Simulation summary

r²SCAN+rVV10 predicts that the reaction PH3(g) → PH2* + H* (dissociative adsorption; PH2 goes to the Al atom and H to the N atom) at two bonded surface atoms (bare Al and bare N) on pristine AlN(11-20) (slab area 1.07 nm² per cell) (remark: charges from the smooth valence density) has a net Bader charge on the gas-derived atoms at the transition state of -0.18 e and a total atomic charge from Bader analysis of the atoms that came from the gas, products adsorbed of -0.31 e. DFT-r2SCAN gives wurtzite-type GaN with lutetium substituted on 33.3% of the cation sites (+3% biaxially strained (0001) film, disorder represented by a single Ga32Lu16N48 SQS, concerted polarization flip through the flat-layered hexagonal structure) (remark: the same calculation in r2SCAN+rVV10 missed its lab check; real films switch at far lower fields) an intrinsic coercive field for forward switching, from the steepest slope of the energy path of 20.0 MV/cm and an intrinsic switching field from the maximum slope of the energy path, backward of 20.0 MV/cm. r²SCAN ΔSCF predicts that S on O's site in β-Ga2O3 (C2/m) (charge +4, on the O site with 3 Ga at 1.84 to 1.94 Å, atom: S with 2 O at 1.58 to 1.59 Å and 2 Ga at 2.39 to 2.40 Å, part of the defect) (remark: such values missed their lab check, which had only other elements; metastable, as the same atoms form a lower defect) has a S 2p BE shift referenced to the sulfur-on-oxygen defect with charge 0 of 6.17 eV, a S 2p BE shift due to initial-state effects, relative to the S-on-O defect at q = 0 of 5.89 eV and a final-state screening term in ΔEB(S 2p) relative to S_O(q = 0) of 0.28 eV. harmonic transition-state theory on optB88-vdW//rev-vdW-DF2 predicts that the reaction Si3H8* → SiH3SiH2* + SiH3* on Si-terminated C54-TiSi2(111) precovered with 3.9 (Cp) per nm² (cell cross-section 1.82 nm^2) (remark: the same calculation in rev-vdW-DF2 missed its lab check on clean surfaces' barriers; it may split as it lands; the layer has a lower arrangement that the search missed; the saddle has no imaginary mode on a rigid slab; the layer rearranges into a higher form than its reference, and a lower one may exist; DFT didn't follow the whole path) has a log10 of the rate constant of the forward reaction in s⁻¹ at 200 °C of -15.7, a log10 of the rate constant of the forward reaction in s⁻¹ at 300 °C of -11.3 and a log10 of the rate constant of the forward reaction in s⁻¹ at 400 °C of -8.2. DFT-r2SCAN predicts that an In atom (bonded to 6 O; 2.64 Å from the defect) at interstitial H (charge +1; as a hydroxyl; nearest metals Zn at 2.3 Å, In at 2.4 Å, Ga at 2.6 Å, In at 2.6 Å and Ga at 2.8 Å) in amorphous indium gallium zinc oxide with an atomic ratio of In:Ga:Zn = 1:2:1 (remark: not checked against measurements; a learned potential made the glass; without the cell's charged background, about 0.2 eV higher per unit of positive charge; with the core hole its sign may differ) has an initial-state In 1s core-level binding energy shift relative to the In average in the defect-free film of 0.70 eV and an initial-state indium 1s core-electron binding energy minus that of the same atom without the defect of 0.01 eV. LAK ΔSCF on r²SCAN geometries predicts that an O atom (neighbours Ga at 1.88 Å (which has 4 O), Ga at 1.91 Å (4 O), Zn at 1.91 Å (3 O); 2.35 Å from the defect) at an O vacancy (charge +2; the missing O was bonded to 1 Ga and 3 Zn; nearest metals Ga at 2.1 Å, Zn at 2.2 Å, Zn at 2.3 Å, Zn at 2.4 Å and Zn at 3.7 Å) in amorphous Ga-Zn oxide (Ga:Zn = 1:1) (remark: not checked against measurements; a learned potential made the glass; without the cell's charged background, about 0.2 eV higher per unit of positive charge) has an O 1s core-level shift (CLS) from the mean O binding energy in the pristine film of 0.77 eV. ωB97M-V//ωB97X-D3(BJ) gives the gas-phase ligand exchange Mo(CH2CHCH2)Cp(CO)2 + AlH(CH3)2 → MoHCp(CO)2 + Al(CH2CHCH2)(CH3)2 (remark: not checked against measurements) an enthalpy of the singlet transition state for step 1 of 2 relative to the separated reactants at 298 K of 70.5 kJ mol⁻¹. DFT-r2SCAN gives an O atom (bonded to 1 Ga and 3 Zn; 3.35 Å from the defect) at interstitial H (charge -1; as a hydroxyl; nearest metals Zn at 2.3 Å, Zn at 2.4 Å, Zn at 2.6 Å, Zn at 2.7 Å and Ga at 3.0 Å) in amorphous Ga-Zn oxide (Ga:Zn = 1:2) (remark: not checked against measurements; a learned potential made the glass; metals trap two of the electrons, and in HSE06 such forms are almost never as stable as charge +1; includes a lasting rearrangement of the glass; without the cell's charged background, about 0.2 eV higher per unit of positive charge; with the core hole its sign may differ) an initial-state O 1s core-level binding energy shift relative to the O average in the defect-free film of -0.33 eV and an initial-state oxygen 1s core-electron binding energy minus that of the same atom without the defect of -0.31 eV. r²SCAN-D4//ωB97X-D3(BJ) gives an intermediate of the gas-phase ligand exchange Ni(EtCp)2 + Al(CH3)3 → Ni(EtCp)(CH3) + Al(EtCp)(CH3)2 (triplet spin state, new bonds formed and old bonds not yet broken) (remark: not checked against measurements) a ΔH(298 K) relative to separated reactants of 4.1 kJ mol⁻¹. HSE06-D3(BJ)//r²SCAN+rVV10 with a CCSD(T) cluster correction predicts that the etch step (*O)3Si(OH) + H2O(g) → (*O)2Si(OH)2 + *OH (H2O breaking the Si-O back bond) on α-quartz SiO2 (10-10) slab, vicinal silanol coverage 7.6 nm⁻² (supercell cross-section 1.31 nm²) (remark: r2SCAN+rVV10 missed its lab check on barriers) has a reaction barrier measured from the adsorbed initial state of 2.26 eV, a saddle-point energy relative to the separated-reactant asymptote of 1.64 eV and an energy barrier for the reverse reaction of 1.44 eV. optB88-vdW//rev-vdW-DF2 gives CH3CH2I(ads) on PhEt/Ru(0001) (PhEt coverage 1.3 nm⁻²) (1.59 nm² cell, PhEt: ethylbenzene) (remark: the same calculation in rev-vdW-DF2 missed its lab check on clean surfaces; the clean surface's cell may differ in width) a ΔE_ads relative to the clean surface (positive = weaker adsorption) of 0.16 eV. DFT-HSE06 predicts that V_O + H near the interface of a-SiO2 on a-InGaZnO4 (a-SiO2 side of interface 2, d = 0.1 Å) (remark: one site in one model) has a net magnetic moment (spin only) in charge state -3 of 0.00 Bohr magnetons, a d_min of the H atom (bond to Si, q = -3) of 1.468 Å and an IAO atomic charge of H for the defect in charge state -3 of -0.20 e. HSE06-D3(BJ)//r²SCAN+rVV10 predicts that the reaction O-H* + O-Al(OiPr)2* → (O)2Al(OiPr)* + iPrOH (later ligand exchange; following O-H* + Al(OiPr)3 → O-Al(OiPr)2* + iPrOH; the grafted Al is bonded to one O and two OH of the surface) on (0001) surface of α-Al2O3, hydroxylated with 15.3 bridging OH per nm² (slab area 1.37 nm² per cell) has a calculated band gap of the thin slab before the reaction step (surface states included) of 5.52 eV, an ε_HOMO of the starting slab relative to the vacuum level of -6.36 eV, an energy of the slab's lowest unoccupied state relative to the vacuum level before reaction of -0.84 eV, a calculated transition-state bandgap of the thin slab with surface states included of 5.69 eV, a calculated thin-slab band gap with surface states for the product surface after any gaseous product has desorbed of 5.72 eV and a vacuum-referenced highest occupied level of the reacted slab once any volatile product has desorbed of -6.64 eV. r²SCAN+rVV10+SOC predicts that free-standing pentagonal PdSe2 ML with As on one Se site (remark: such values missed their lab check) has a (+/0) thermodynamic transition level above the valence band edge of -0.18 eV, a donor ionization energy (+/0) of 1.78 eV, a defect level ε(+1/0) with respect to the vacuum level of -5.78 eV, an acceptor ionization energy (0/-) of 1.02 eV, a (0/-) thermodynamic transition level below the conduction band edge of 0.58 eV and a defect level ε(0/-1) with respect to the vacuum level of -4.58 eV. ωB97M-V//ωB97X-D3(BJ) gives the product complex of the gas-phase ligand exchange Ir(Me-amd)(CO)2 + SiH2Cl2 → IrCl(CO)2 + SiH2ClN(C(CH3)(NCH3))(CH3) (singlet; Me-amd: N,N'-dimethylacetamidinate) (remark: not checked against measurements) a ΔH(298 K) relative to separated reactants of -78.3 kJ mol⁻¹. RPBE//rev-vdW-DF2 gives the reaction Al(CH3)2Cl* → Al(CH3)2* + Cl* on Al/Sc-terminated Al3Sc(111) precovered with 2.5 (MeCp) per nm² (cell cross-section 2.03 nm^2) (remark: the surface itself rearranges; the layer rearranges into a higher form than its reference, and a lower one may exist; may include a further rebuilding of the surface; the reactant is unbound in this method, so this means little) a barrier height from the adsorbed reactant to the transition state of 0.33 eV. RPBE//r²SCAN+rVV10 gives the etch step (*Ge)2Ge(OH)2 + H2O(g) + NH3(g) → (*Ge)Ge(OH)3 + *GeH + NH3(g) (H2O breaking the Ge-Ge back bond, with NH3 as the proton's relay; once the site has reacted with 1 H2O) on Ge(100)(2×1) with two H atoms per dimer (one on each Ge) (supercell cross-section 1.28 nm²) (remark: r2SCAN+rVV10 missed its lab check on barriers; a barrierless path may exist; a higher saddle may lie on the way; the saddle covers only a later part of the step) a reaction barrier measured from the adsorbed initial state of 1.99 eV and a saddle-point energy relative to the separated-reactant asymptote of 1.59 eV. DD-PBE0 on HSE06 geometries gives a pair made of a C-on-Si antisite defect and B incorporated on the Si sublattice in 4H-carborundum (4H polytype, charge 0, spin 1/2, on the quasi-cubic site of Si and the quasi-cubic site of Si, about C1 symmetry, nucleus: Si with 4 C at 1.88 to 1.92 Å, 4.31 Å from the atom with the most spin) a Voronoi spin population of the atom of 0.013 electrons. HSE06 (relaxed in HSE06) predicts that a-In-Ga-Zn-O (In:Ga:Zn = 1:3:6) containing an O_i defect (remark: a learned potential made the glass; not checked against measurements, and a related check on crystals missed) has a standard deviation of the effective correlation energy (U) among sites of 0.47 eV. DD-PBE0 on HSE06 geometries gives a pair made of F incorporated on the O sublattice and C incorporated on the O sublattice in monoclinic zirconium(IV) oxide (No. 14) (charge 0, spin 1/2, on the O site with 4 Zr at a mean 2.21 Å and the O site with 3 Zr at a mean 2.09 Å, about C1 symmetry, nucleus: Zr with 5 O at 2.03 to 2.30 Å, 1 C at 2.20 Å and 1 F at 2.35 Å, 2.2 Å from the atom with the most spin) (remark: this charge is never the stable one; the sign means little, as η is near 1) a quadrupolar coupling constant of ⁹¹Zr of -41.2 MHz. DFT-r2SCAN predicts that a pair made of a Ga self-interstitial and Cd incorporated on the Ga sublattice in α-gallium mononitride (charge state 0) (remark: such values missed their lab check, which had only other elements) has an initial-state Ga 2p core-level shift ΔEB with respect to the perfect crystal for the atom at 1.4 Å from the defect centre of 0.62 eV, an initial-state chemical shift of the Ga 2p binding energy with respect to the defect-free host, averaged over 2 atoms located 2.7 Å from the center of the defect of 0.44 eV, an initial-state chemical shift of the Ga 2p binding energy with respect to the defect-free host, averaged over 2 atoms located 2.8 Å from the center of the defect of 0.21 eV, an initial-state Ga 2p core-level shift ΔEB with respect to the perfect crystal for the atom at 3.5 Å from the defect centre of 0.21 eV and an initial-state Ga 2p core-level shift ΔEB with respect to the perfect crystal for the atom at 4.3 Å from the defect centre of -0.09 eV. rev-vdW-DF2 gives the splitting of surface-bound SiCl4 into adsorbed SiCl3 and one chlorine adatom on the silicon-terminated (10-12) face of NbSi2 precovered with 16.3 fluorine atoms per square nanometer (cell cross-section 1.53 nm^2) (remark: this method missed its lab check on clean surfaces' barriers; the surface itself rearranges; the layer rearranges into a lower form than its reference; the layer has a lower arrangement that the search missed; the barrier may be too high, as the path starts above the reactants' lowest state; counts from the reactant's rearranged layer; the top may be too high, as its layer is in a higher form than the reactant's; may include a further rebuilding of the surface) a barrier height from the adsorbed reactant to the transition state of 3.37 eV. LAK on r²SCAN geometries gives an O atom (bonded to 1 In, 1 Ga and 2 Zn; 3.19 Å from the defect) at interstitial H (charge +1; as a hydroxyl; nearest metals Zn at 2.4 Å, Zn at 2.5 Å, Zn at 2.5 Å, Zn at 2.7 Å and In at 3.2 Å) in amorphous indium gallium zinc oxide with an atomic ratio of In:Ga:Zn = 1:1:4 (remark: such values missed their lab check; a learned potential made the glass) a NQCC C_Q for ¹⁷O of -2.51 MHz. DFT-PBEsol gives Sn_5/RuO2(110) (clean surface) (energetically best mounded or standing shape) (remark: the slab's magnetism may be an artefact) a shortest Sn-Sn bond length in the cluster of 2.86 Å, a nearest-neighbour distance to surface O of 2.06 Å, a net Bader charge of the cluster of 3.24 e, a ms of the cluster (Hirshfeld, net) of 0.0 Bohr magnetons and a cluster adhesion energy referenced to the unrelaxed gas-phase cluster in its supported shape (positive means bound) of 8.22 eV.